Within TPSS, orthorhombic Zr3NbTi2Ge4 (Amm2, no. 38) (remark: doubtful: it includes the strain energy of another functional's geometry) is found to have an excess enthalpy over a mechanical mixture of P4/mbm Zr2TiGe2 and P4/mbm Nb2TiGe2 of 6.004 meV/atom.